## K2EuSiSe5 [P2_1/c, No. 14]
RPBE results
calculated minimum direct energy gap: 0.24 eV
experimental value: band gap = 2.0 eV (monoclinic)

## palladium thiophosphate (Pd3P2S8) [P-3m1, No. 164]
optB88-vdW results
calculated minimum direct energy gap: 1.55 eV